Relaxed structures from a DFT study of the ligand transfer F* + HCl → Cl* + HF, which hands Cl to a top Y atom (originally bonded to 8 F) on YF3(010)

They can include metastable forms and reference structures, such as a clean host or a free molecule. Learned potentials proposed many of the starting structures, and made any amorphous part.

A slab (ClF108HY36), relaxed in r2SCAN+rVV10 with the first 36 atoms held:
146
Lattice="13.0249 0 0 4.3416 12.7437 0 0 0 25" pbc="T T F"
F 1.567 1.014 6
F 5.909 1.014 6
F 10.25 1.014 6
F 4.946 4.2 6
F 9.287 4.2 6
F 13.629 4.2 6
F 5.909 7.386 6
F 10.25 7.386 6
F 14.592 7.386 6
F 4.946 10.572 6
F 9.287 10.572 6
F 13.629 10.572 6
F 3.89 0.137 7.216
F 8.231 0.137 7.216
F 12.573 0.137 7.216
F 2.623 3.323 7.216
F 6.965 3.323 7.216
F 11.306 3.323 7.216
F 3.889 6.509 7.216
F 8.231 6.509 7.216
F 12.573 6.509 7.216
F 6.965 9.695 7.216
F 11.306 9.695 7.216
F 15.648 9.695 7.216
Y 4.694 2.387 7.258
Y 9.035 2.386 7.258
Y 13.377 2.387 7.258
Y 6.161 5.572 7.258
Y 10.502 5.572 7.258
Y 14.844 5.572 7.258
Y 4.694 8.758 7.258
Y 9.035 8.758 7.258
Y 13.377 8.758 7.258
Y 6.161 11.944 7.258
Y 10.502 11.944 7.258
Y 14.844 11.944 7.258
F 1.62 1.055 8.572
F 5.962 1.059 8.57
F 10.302 1.057 8.57
F 4.893 4.243 8.571
F 9.233 4.245 8.571
F 13.576 4.244 8.57
F 5.961 7.43 8.575
F 10.3 7.43 8.573
F 14.643 7.428 8.571
F 4.893 10.616 8.57
F 9.237 10.612 8.576
F 13.577 10.613 8.572
F 3.824 2.138 9.39
F 8.163 2.143 9.389
F 12.502 2.141 9.386
F 2.695 5.329 9.388
F 7.03 5.331 9.397
F 11.374 5.33 9.391
F 3.817 8.514 9.387
F 8.162 8.513 9.4
F 12.502 8.51 9.394
F 7.035 11.693 9.396
F 11.378 11.701 9.387
F 15.715 11.7 9.387
Y 2.463 0.826 10.685
Y 6.804 0.835 10.679
Y 11.143 0.834 10.682
F 1.795 3.043 10.676
F 10.477 3.048 10.684
F 6.137 3.051 10.682
Y 4.048 4.016 10.68
Y 8.393 4.021 10.682
Y 12.735 4.017 10.681
F 4.721 6.234 10.696
F 9.055 6.232 10.683
F 13.403 6.231 10.688
Y 2.458 7.203 10.681
Y 6.805 7.213 10.697
Y 11.134 7.206 10.693
F 6.129 9.416 10.691
F 10.481 9.42 10.688
F 14.819 9.418 10.686
Y 4.048 10.395 10.676
Y 8.397 10.381 10.706
Y 12.732 10.387 10.683
F 4.717 12.603 10.681
F 9.061 12.602 10.691
F 13.4 12.604 10.684
F 3.815 2.142 11.975
F 8.166 2.146 11.976
F 12.507 2.135 11.971
F 2.689 5.324 11.974
F 7.037 5.334 11.989
F 11.375 5.324 11.972
F 3.83 8.513 11.967
F 8.152 8.512 12.003
F 12.497 8.509 11.984
F 7.032 11.694 11.985
F 11.371 11.701 11.969
F 15.71 11.699 11.973
F 1.618 1.047 12.799
F 5.964 1.073 12.787
F 10.306 1.061 12.794
F 4.893 4.236 12.793
F 13.58 4.229 12.79
F 9.229 4.254 12.798
F 5.964 7.424 12.841
F 10.276 7.421 12.806
F 14.66 7.443 12.794
F 4.881 10.623 12.795
F 9.232 10.604 12.819
F 13.566 10.614 12.798
F 8.245 0.143 14.144
F 3.884 0.158 14.142
Y 4.682 2.379 14.109
Y 9.042 2.392 14.108
Y 13.377 2.377 14.109
F 6.969 3.336 14.149
F 11.31 3.314 14.138
Y 6.161 5.546 14.099
Y 10.526 5.565 14.105
Y 14.838 5.57 14.103
F 3.89 6.504 14.139
F 12.614 6.48 14.108
Y 4.657 8.77 14.084
Y 13.366 8.753 14.113
F 15.637 9.697 14.135
Y 6.166 11.935 14.119
Y 14.838 11.948 14.108
Y 10.516 11.958 14.095
F 12.571 0.129 14.154
F 2.62 3.32 14.152
F 8.207 6.524 14.232
Y 9.046 8.766 14.208
F 6.942 9.684 14.151
F 11.31 9.702 14.165
F 10.389 7.367 15.336
F 1.565 1.005 15.371
F 5.919 1.03 15.356
F 10.254 1.019 15.367
F 4.945 4.199 15.368
F 9.303 4.197 15.367
F 13.622 4.195 15.362
F 14.595 7.388 15.365
F 4.928 10.555 15.366
F 13.635 10.57 15.368
F 9.321 10.657 15.37
F 5.807 7.359 15.457
H 6.886 7.914 16.401
Cl 7.97 8.445 16.956

A slab (ClF108HY36), relaxed in r2SCAN+rVV10 with the first 36 atoms held:
146
Lattice="13.0249 0 0 4.3416 12.7437 0 0 0 25" pbc="T T F"
F 1.567 1.014 6
F 5.909 1.014 6
F 10.25 1.014 6
F 4.946 4.2 6
F 9.287 4.2 6
F 13.629 4.2 6
F 5.909 7.386 6
F 10.25 7.386 6
F 14.592 7.386 6
F 4.946 10.572 6
F 9.287 10.572 6
F 13.629 10.572 6
F 3.89 0.137 7.216
F 8.231 0.137 7.216
F 12.573 0.137 7.216
F 2.623 3.323 7.216
F 6.965 3.323 7.216
F 11.306 3.323 7.216
F 3.889 6.509 7.216
F 8.231 6.509 7.216
F 12.573 6.509 7.216
F 6.965 9.695 7.216
F 11.306 9.695 7.216
F 15.648 9.695 7.216
Y 4.694 2.387 7.258
Y 9.035 2.386 7.258
Y 13.377 2.387 7.258
Y 6.161 5.572 7.258
Y 10.502 5.572 7.258
Y 14.844 5.572 7.258
Y 4.694 8.758 7.258
Y 9.035 8.758 7.258
Y 13.377 8.758 7.258
Y 6.161 11.944 7.258
Y 10.502 11.944 7.258
Y 14.844 11.944 7.258
F 1.62 1.056 8.571
F 5.962 1.058 8.571
F 10.302 1.058 8.571
F 4.893 4.243 8.571
F 9.234 4.244 8.571
F 13.576 4.244 8.571
F 5.962 7.43 8.573
F 10.301 7.43 8.572
F 14.644 7.43 8.571
F 4.893 10.616 8.571
F 9.236 10.613 8.575
F 13.577 10.614 8.571
F 3.822 2.139 9.39
F 8.163 2.143 9.39
F 12.502 2.142 9.388
F 2.694 5.328 9.388
F 7.032 5.329 9.394
F 11.375 5.33 9.391
F 3.82 8.514 9.389
F 8.163 8.514 9.398
F 12.501 8.512 9.392
F 7.037 11.697 9.393
F 11.378 11.7 9.388
F 15.716 11.7 9.389
Y 2.462 0.83 10.683
Y 6.804 0.834 10.681
Y 11.143 0.834 10.684
F 1.795 3.044 10.68
F 6.137 3.048 10.684
F 10.476 3.047 10.684
Y 4.049 4.017 10.683
Y 8.391 4.02 10.685
Y 12.734 4.019 10.682
F 4.719 6.231 10.689
F 9.058 6.232 10.684
F 13.403 6.232 10.686
Y 2.461 7.204 10.683
Y 6.804 7.208 10.69
Y 11.137 7.206 10.69
F 6.135 9.419 10.688
F 10.478 9.42 10.688
F 14.818 9.418 10.685
Y 4.05 10.392 10.682
Y 8.395 10.385 10.699
Y 12.734 10.388 10.683
F 4.719 12.603 10.683
F 9.063 12.6 10.689
F 13.4 12.605 10.686
F 3.819 2.14 11.977
F 8.163 2.143 11.978
F 12.504 2.139 11.974
F 2.688 5.323 11.973
F 7.038 5.331 11.986
F 11.374 5.327 11.975
F 3.824 8.514 11.975
F 8.158 8.51 11.994
F 12.5 8.512 11.981
F 7.034 11.7 11.98
F 11.371 11.697 11.972
F 15.712 11.7 11.975
F 1.619 1.056 12.797
F 5.964 1.063 12.793
F 10.304 1.06 12.798
F 4.895 4.238 12.796
F 9.233 4.247 12.799
F 13.576 4.236 12.794
F 5.963 7.429 12.809
F 10.287 7.428 12.806
F 14.651 7.436 12.795
F 4.882 10.621 12.796
F 9.229 10.604 12.825
F 13.572 10.615 12.798
F 8.239 0.138 14.147
Y 4.69 2.382 14.11
Y 9.038 2.39 14.11
Y 13.376 2.383 14.109
F 11.31 3.319 14.146
Y 6.157 5.567 14.111
Y 10.517 5.569 14.107
Y 14.84 5.57 14.105
F 3.88 6.5 14.134
F 12.596 6.492 14.127
Y 4.683 8.759 14.105
Y 13.372 8.755 14.109
F 6.956 9.712 14.13
F 15.643 9.694 14.148
Y 6.158 11.942 14.108
Y 10.517 11.948 14.098
Y 14.843 11.944 14.109
F 3.886 0.141 14.153
F 12.57 0.138 14.152
F 2.622 3.321 14.153
F 6.968 3.324 14.156
F 8.23 6.513 14.194
Y 9.021 8.75 14.167
F 11.313 9.7 14.16
F 1.563 1.011 15.372
F 5.914 1.015 15.365
F 10.249 1.014 15.371
F 4.943 4.196 15.37
F 9.301 4.198 15.371
F 13.627 4.197 15.369
F 5.857 7.364 15.38
F 10.338 7.379 15.354
F 14.588 7.385 15.37
F 4.94 10.568 15.368
F 9.342 10.614 15.405
F 13.63 10.572 15.371
Cl 7.881 8.538 16.998
H 8.824 9.328 17.366

A slab (ClF108HY36), relaxed in r2SCAN+rVV10 with the first 36 atoms held:
146
Lattice="13.0249 0 0 4.3416 12.7437 0 0 0 25" pbc="T T F"
F 1.567 1.014 6
F 5.909 1.014 6
F 10.25 1.014 6
F 4.946 4.2 6
F 9.287 4.2 6
F 13.629 4.2 6
F 5.909 7.386 6
F 10.25 7.386 6
F 14.592 7.386 6
F 4.946 10.572 6
F 9.287 10.572 6
F 13.629 10.572 6
F 3.89 0.137 7.216
F 8.231 0.137 7.216
F 12.573 0.137 7.216
F 2.623 3.323 7.216
F 6.965 3.323 7.216
F 11.306 3.323 7.216
F 3.889 6.509 7.216
F 8.231 6.509 7.216
F 12.573 6.509 7.216
F 6.965 9.695 7.216
F 11.306 9.695 7.216
F 15.648 9.695 7.216
Y 4.694 2.387 7.258
Y 9.035 2.386 7.258
Y 13.377 2.387 7.258
Y 6.161 5.572 7.258
Y 10.502 5.572 7.258
Y 14.844 5.572 7.258
Y 4.694 8.758 7.258
Y 9.035 8.758 7.258
Y 13.377 8.758 7.258
Y 6.161 11.944 7.258
Y 10.502 11.944 7.258
Y 14.844 11.944 7.258
F 1.619 1.058 8.571
F 5.962 1.058 8.571
F 10.304 1.058 8.571
F 4.894 4.244 8.571
F 9.236 4.244 8.572
F 13.576 4.244 8.573
F 5.96 7.428 8.571
F 10.302 7.427 8.575
F 14.645 7.43 8.571
F 4.893 10.616 8.571
F 9.234 10.615 8.571
F 13.576 10.614 8.571
F 3.819 2.142 9.388
F 8.163 2.143 9.391
F 12.505 2.142 9.394
F 2.693 5.328 9.389
F 7.036 5.326 9.392
F 11.375 5.328 9.397
F 3.821 8.514 9.39
F 8.159 8.514 9.387
F 12.502 8.511 9.393
F 7.032 11.699 9.389
F 11.375 11.698 9.389
F 15.717 11.7 9.39
Y 2.463 0.833 10.683
Y 6.805 0.831 10.682
Y 11.146 0.833 10.685
F 1.794 3.047 10.689
F 6.136 3.046 10.687
F 10.479 3.046 10.684
Y 4.051 4.018 10.684
Y 8.399 4.02 10.69
Y 12.732 4.021 10.69
F 4.718 6.232 10.685
F 9.059 6.235 10.689
F 13.403 6.233 10.689
Y 2.464 7.205 10.682
Y 6.804 7.202 10.683
Y 11.143 7.199 10.698
F 6.137 9.418 10.686
F 10.475 9.414 10.689
F 14.821 9.419 10.684
Y 4.051 10.391 10.684
Y 8.391 10.391 10.68
Y 12.733 10.388 10.683
F 4.717 12.607 10.685
F 9.059 12.604 10.68
F 13.402 12.603 10.684
F 3.825 2.139 11.974
F 8.165 2.139 11.975
F 12.499 2.145 11.986
F 2.688 5.328 11.975
F 7.037 5.325 11.98
F 11.379 5.324 11.993
F 3.826 8.514 11.976
F 8.167 8.51 11.971
F 12.504 8.514 11.98
F 7.032 11.699 11.976
F 11.375 11.695 11.975
F 15.717 11.701 11.979
F 5.961 1.049 12.794
F 1.618 1.056 12.797
F 10.305 1.059 12.8
F 9.25 4.241 12.806
F 13.574 4.243 12.808
F 4.887 4.251 12.795
F 5.966 7.429 12.798
F 10.309 7.418 12.823
F 14.656 7.436 12.796
F 4.89 10.618 12.799
F 9.231 10.62 12.792
F 13.578 10.615 12.797
F 8.229 0.13 14.147
Y 4.699 2.386 14.105
Y 9.023 2.382 14.107
Y 13.379 2.383 14.111
F 2.634 3.318 14.136
F 6.942 3.304 14.126
Y 6.166 5.569 14.109
Y 14.854 5.575 14.104
F 3.894 6.509 14.149
F 12.582 6.525 14.133
Y 4.694 8.758 14.109
Y 9.024 8.762 14.097
Y 13.38 8.758 14.108
F 6.957 9.695 14.145
Y 6.161 11.944 14.11
Y 10.501 11.941 14.108
Y 14.843 11.944 14.111
F 3.889 0.136 14.151
F 12.573 0.138 14.157
F 11.305 3.325 14.194
Y 10.514 5.566 14.167
F 8.228 6.509 14.158
F 11.307 9.696 14.153
F 15.651 9.696 14.154
F 1.568 1.013 15.371
F 5.911 1.01 15.368
F 10.239 1.01 15.372
F 4.952 4.2 15.371
F 9.198 4.192 15.356
F 13.679 4.182 15.38
F 5.909 7.385 15.371
F 10.198 7.427 15.402
F 14.598 7.383 15.369
F 4.949 10.571 15.372
F 9.281 10.571 15.366
F 13.631 10.57 15.372
Cl 11.649 5.32 17.002
H 10.673 6.049 17.408

A slab (ClF108HY36), relaxed in r2SCAN+rVV10 with the first 36 atoms held:
146
Lattice="13.0249 0 0 4.3416 12.7437 0 0 0 25" pbc="T T F"
F 1.567 1.014 6
F 5.909 1.014 6
F 10.25 1.014 6
F 4.946 4.2 6
F 9.287 4.2 6
F 13.629 4.2 6
F 5.909 7.386 6
F 10.25 7.386 6
F 14.592 7.386 6
F 4.946 10.572 6
F 9.287 10.572 6
F 13.629 10.572 6
F 3.89 0.137 7.216
F 8.231 0.137 7.216
F 12.573 0.137 7.216
F 2.623 3.323 7.216
F 6.965 3.323 7.216
F 11.306 3.323 7.216
F 3.889 6.509 7.216
F 8.231 6.509 7.216
F 12.573 6.509 7.216
F 6.965 9.695 7.216
F 11.306 9.695 7.216
F 15.648 9.695 7.216
Y 4.694 2.387 7.258
Y 9.035 2.386 7.258
Y 13.377 2.387 7.258
Y 6.161 5.572 7.258
Y 10.502 5.572 7.258
Y 14.844 5.572 7.258
Y 4.694 8.758 7.258
Y 9.035 8.758 7.258
Y 13.377 8.758 7.258
Y 6.161 11.944 7.258
Y 10.502 11.944 7.258
Y 14.844 11.944 7.258
F 1.615 1.06 8.574
F 5.959 1.057 8.569
F 10.303 1.06 8.576
F 4.897 4.241 8.574
F 9.237 4.243 8.575
F 13.578 4.238 8.577
F 5.962 7.428 8.57
F 10.304 7.427 8.57
F 14.643 7.427 8.572
F 4.893 10.616 8.569
F 9.233 10.618 8.568
F 13.577 10.616 8.57
F 3.819 2.143 9.397
F 8.156 2.146 9.386
F 12.499 2.144 9.407
F 2.694 5.327 9.389
F 7.038 5.325 9.388
F 11.378 5.32 9.393
F 3.821 8.512 9.385
F 8.164 8.511 9.384
F 12.508 8.512 9.385
F 7.029 11.705 9.391
F 11.378 11.699 9.387
F 15.718 11.703 9.392
Y 2.45 0.839 10.697
Y 6.798 0.828 10.675
Y 11.15 0.835 10.697
F 1.792 3.049 10.693
F 6.142 3.045 10.698
F 10.464 3.045 10.71
Y 4.054 4.021 10.689
Y 8.393 4.022 10.687
Y 12.738 4.01 10.709
F 4.716 6.233 10.678
F 9.061 6.228 10.69
F 13.394 6.229 10.697
Y 2.463 7.204 10.682
Y 6.803 7.202 10.684
Y 11.152 7.203 10.674
F 6.138 9.417 10.678
F 10.483 9.42 10.672
F 14.824 9.42 10.68
Y 4.055 10.386 10.68
Y 8.39 10.391 10.676
Y 12.736 10.389 10.679
F 4.71 12.607 10.688
F 9.061 12.603 10.682
F 13.411 12.602 10.688
F 3.818 2.144 11.984
F 8.193 2.119 11.954
F 12.479 2.144 12.016
F 2.681 5.326 11.969
F 7.026 5.319 11.969
F 11.343 5.316 11.974
F 3.831 8.506 11.971
F 8.166 8.516 11.964
F 12.511 8.515 11.967
F 7.03 11.7 11.971
F 11.389 11.701 11.977
F 15.719 11.689 11.977
F 10.313 1.023 12.849
F 1.596 1.062 12.807
F 5.974 1.054 12.785
F 13.557 4.241 12.825
F 4.872 4.265 12.808
F 5.969 7.412 12.795
F 10.325 7.45 12.781
F 14.653 7.438 12.793
F 4.892 10.61 12.791
F 9.24 10.615 12.781
F 13.584 10.605 12.796
F 9.171 4.25 12.876
F 6.921 3.263 14.046
F 3.922 0.117 14.115
Y 8.971 2.335 14.073
Y 4.686 2.384 14.108
F 11.193 3.347 14.149
Y 6.198 5.556 14.126
Y 10.521 5.609 14.097
Y 14.863 5.576 14.106
F 12.567 6.531 14.12
F 8.257 6.554 14.089
Y 4.717 8.745 14.107
Y 13.366 8.745 14.108
Y 9.037 8.768 14.097
F 6.968 9.69 14.133
F 11.313 9.715 14.145
F 15.661 9.683 14.14
Y 6.172 11.943 14.104
Y 10.495 11.945 14.104
Y 14.879 11.879 14.096
F 8.253 0.128 14.171
F 12.571 0.103 14.185
Y 13.365 2.396 14.218
F 2.626 3.341 14.181
F 3.906 6.512 14.168
F 1.673 0.995 15.343
F 10.277 7.42 15.347
F 5.923 1.016 15.357
F 4.991 4.185 15.374
F 13.63 4.279 15.37
F 5.946 7.379 15.361
F 14.583 7.389 15.363
F 4.956 10.556 15.361
F 9.281 10.578 15.359
F 13.65 10.557 15.37
F 10.238 0.976 15.46
H 11.382 1.575 16.029
Cl 9.039 4.256 15.985
F 12.255 1.979 16.226

A slab (ClF108HY36), relaxed in r2SCAN+rVV10 with the first 36 atoms held:
146
Lattice="13.0249 0 0 4.3416 12.7437 0 0 0 25" pbc="T T F"
F 1.567 1.014 6
F 5.909 1.014 6
F 10.25 1.014 6
F 4.946 4.2 6
F 9.287 4.2 6
F 13.629 4.2 6
F 5.909 7.386 6
F 10.25 7.386 6
F 14.592 7.386 6
F 4.946 10.572 6
F 9.287 10.572 6
F 13.629 10.572 6
F 3.89 0.137 7.216
F 8.231 0.137 7.216
F 12.573 0.137 7.216
F 2.623 3.323 7.216
F 6.965 3.323 7.216
F 11.306 3.323 7.216
F 3.889 6.509 7.216
F 8.231 6.509 7.216
F 12.573 6.509 7.216
F 6.965 9.695 7.216
F 11.306 9.695 7.216
F 15.648 9.695 7.216
Y 4.694 2.387 7.258
Y 9.035 2.386 7.258
Y 13.377 2.387 7.258
Y 6.161 5.572 7.258
Y 10.502 5.572 7.258
Y 14.844 5.572 7.258
Y 4.694 8.758 7.258
Y 9.035 8.758 7.258
Y 13.377 8.758 7.258
Y 6.161 11.944 7.258
Y 10.502 11.944 7.258
Y 14.844 11.944 7.258
F 1.619 1.062 8.572
F 5.959 1.06 8.568
F 10.304 1.059 8.572
F 4.899 4.243 8.574
F 9.241 4.242 8.579
F 13.576 4.243 8.576
F 5.962 7.423 8.575
F 10.302 7.424 8.575
F 14.644 7.427 8.571
F 4.893 10.616 8.57
F 9.229 10.617 8.567
F 13.578 10.613 8.569
F 8.158 2.148 9.387
F 12.501 2.147 9.403
F 3.817 2.154 9.396
F 2.695 5.326 9.39
F 7.042 5.319 9.4
F 11.38 5.325 9.397
F 3.824 8.515 9.383
F 8.16 8.509 9.384
F 12.507 8.508 9.386
F 7.022 11.702 9.388
F 11.375 11.696 9.38
F 15.723 11.7 9.387
Y 2.459 0.841 10.683
Y 6.8 0.824 10.672
Y 11.142 0.825 10.683
F 1.778 3.049 10.701
F 6.138 3.041 10.707
F 10.477 3.045 10.701
Y 4.066 4.03 10.692
Y 8.409 4.014 10.705
Y 12.73 4.024 10.698
F 4.716 6.235 10.68
F 9.065 6.226 10.703
F 13.4 6.228 10.705
Y 2.469 7.212 10.674
Y 6.809 7.193 10.694
Y 11.15 7.2 10.694
F 6.141 9.416 10.684
F 10.48 9.417 10.679
F 14.833 9.421 10.677
Y 4.06 10.39 10.684
Y 8.386 10.392 10.67
Y 12.738 10.386 10.679
F 4.714 12.616 10.689
F 9.047 12.609 10.661
F 13.41 12.594 10.67
F 8.193 2.101 11.949
F 12.48 2.149 12.005
F 3.804 2.165 11.985
F 2.666 5.327 11.965
F 7.049 5.3 11.982
F 11.348 5.306 11.993
F 3.849 8.506 11.967
F 8.172 8.521 11.958
F 12.53 8.514 11.963
F 7.025 11.711 11.974
F 11.385 11.692 11.961
F 15.725 11.691 11.973
F 5.923 1.017 12.761
F 10.313 1.032 12.807
F 1.608 1.069 12.805
F 4.855 4.303 12.82
F 5.975 7.38 12.806
F 10.355 7.459 12.797
F 14.685 7.453 12.795
F 4.892 10.613 12.799
F 9.223 10.643 12.772
F 13.593 10.605 12.792
F 9.221 4.214 12.903
F 13.55 4.23 12.858
F 6.872 3.189 13.946
F 8.282 6.602 14.047
F 8.223 0.107 14.124
F 12.573 0.131 14.144
Y 8.974 2.299 14.097
Y 4.69 2.393 14.095
Y 13.338 2.355 14.109
Y 14.887 5.595 14.079
F 12.613 6.518 14.056
Y 4.725 8.728 14.107
Y 9.043 8.79 14.081
Y 13.371 8.751 14.106
F 6.96 9.696 14.131
F 11.315 9.736 14.123
Y 6.16 11.938 14.111
Y 10.491 11.947 14.098
Y 14.864 11.905 14.112
F 3.867 0.153 14.164
F 2.594 3.35 14.199
Y 6.28 5.516 14.158
Y 10.518 5.63 14.179
F 3.88 6.53 14.189
F 15.665 9.669 14.157
F 11.235 3.312 14.27
F 5.92 1.018 15.344
F 1.534 1.022 15.372
F 10.23 0.962 15.363
F 5.011 4.173 15.377
F 5.958 7.354 15.359
F 14.557 7.356 15.377
F 10.263 7.492 15.352
F 4.954 10.561 15.366
F 9.269 10.597 15.352
F 13.64 10.553 15.37
F 13.629 4.211 15.469
Cl 8.692 4.325 15.894
H 12.489 4.809 16.007
F 11.625 5.241 16.2

A slab (ClF107Y36), relaxed in r2SCAN+rVV10 with the first 36 atoms held:
144
Lattice="13.0249 0 0 4.3416 12.7437 0 0 0 25" pbc="T T F"
F 1.567 1.014 6
F 5.909 1.014 6
F 10.25 1.014 6
F 4.946 4.2 6
F 9.287 4.2 6
F 13.629 4.2 6
F 5.909 7.386 6
F 10.25 7.386 6
F 14.592 7.386 6
F 4.946 10.572 6
F 9.287 10.572 6
F 13.629 10.572 6
F 3.89 0.137 7.216
F 8.231 0.137 7.216
F 12.573 0.137 7.216
F 2.623 3.323 7.216
F 6.965 3.323 7.216
F 11.306 3.323 7.216
F 3.889 6.509 7.216
F 8.231 6.509 7.216
F 12.573 6.509 7.216
F 6.965 9.695 7.216
F 11.306 9.695 7.216
F 15.648 9.695 7.216
Y 4.694 2.387 7.258
Y 9.035 2.386 7.258
Y 13.377 2.387 7.258
Y 6.161 5.572 7.258
Y 10.502 5.572 7.258
Y 14.844 5.572 7.258
Y 4.694 8.758 7.258
Y 9.035 8.758 7.258
Y 13.377 8.758 7.258
Y 6.161 11.944 7.258
Y 10.502 11.944 7.258
Y 14.844 11.944 7.258
F 1.618 1.06 8.572
F 5.961 1.058 8.57
F 10.303 1.059 8.573
F 4.897 4.243 8.573
F 9.238 4.242 8.577
F 13.577 4.242 8.572
F 5.962 7.426 8.572
F 10.303 7.428 8.571
F 14.643 7.427 8.573
F 4.893 10.615 8.57
F 9.231 10.616 8.569
F 13.578 10.615 8.571
F 3.82 2.146 9.393
F 8.16 2.146 9.39
F 12.5 2.144 9.398
F 2.692 5.327 9.392
F 7.04 5.323 9.396
F 11.379 5.326 9.389
F 3.822 8.512 9.388
F 8.163 8.51 9.388
F 12.505 8.514 9.386
F 7.028 11.702 9.39
F 11.376 11.697 9.385
F 15.72 11.7 9.389
Y 2.46 0.838 10.688
Y 6.801 0.827 10.678
Y 11.145 0.829 10.686
F 1.789 3.048 10.689
F 6.14 3.045 10.697
F 10.471 3.048 10.7
Y 4.057 4.024 10.69
Y 8.398 4.015 10.699
Y 12.735 4.019 10.687
F 4.719 6.233 10.681
F 9.066 6.225 10.696
F 13.395 6.232 10.692
Y 2.464 7.205 10.686
Y 6.806 7.199 10.688
Y 11.15 7.207 10.677
F 6.139 9.417 10.683
F 10.479 9.419 10.679
F 14.825 9.417 10.682
Y 4.055 10.388 10.684
Y 8.388 10.392 10.678
Y 12.737 10.39 10.684
F 4.715 12.611 10.688
F 9.056 12.604 10.676
F 13.406 12.6 10.678
F 8.179 2.119 11.965
F 3.82 2.151 11.98
F 12.484 2.151 11.996
F 2.686 5.328 11.977
F 7.042 5.316 11.981
F 11.351 5.316 11.974
F 3.83 8.509 11.976
F 8.165 8.517 11.97
F 12.515 8.513 11.97
F 7.029 11.708 11.978
F 11.38 11.695 11.971
F 15.722 11.691 11.973
F 5.95 1.039 12.783
F 10.307 1.035 12.804
F 1.611 1.074 12.801
F 13.564 4.246 12.806
F 4.882 4.271 12.808
F 5.966 7.407 12.8
F 14.653 7.429 12.8
F 10.328 7.451 12.784
F 4.893 10.613 12.797
F 9.228 10.625 12.787
F 13.586 10.609 12.796
F 9.206 4.227 12.889
F 8.226 0.116 14.142
F 12.578 0.133 14.146
Y 8.997 2.309 14.109
Y 4.698 2.391 14.106
Y 13.354 2.396 14.125
F 6.924 3.255 14.061
Y 6.208 5.553 14.134
Y 10.522 5.611 14.1
Y 14.859 5.571 14.115
F 12.575 6.512 14.13
F 8.26 6.561 14.086
Y 4.712 8.746 14.111
Y 9.036 8.772 14.1
Y 13.375 8.754 14.11
F 6.962 9.7 14.143
F 11.31 9.713 14.139
Y 10.492 11.942 14.107
Y 14.87 11.912 14.113
Y 6.153 11.954 14.11
F 3.881 0.143 14.157
F 2.625 3.334 14.164
F 11.246 3.342 14.207
F 3.896 6.512 14.178
F 15.659 9.677 14.152
F 10.279 7.424 15.347
F 1.55 1.026 15.37
F 5.918 1.011 15.359
F 10.251 0.97 15.363
F 4.983 4.19 15.377
F 13.617 4.21 15.366
F 5.945 7.379 15.363
F 14.577 7.378 15.372
F 4.944 10.572 15.364
F 9.28 10.577 15.364
F 13.641 10.558 15.371
Cl 9.032 4.285 15.983
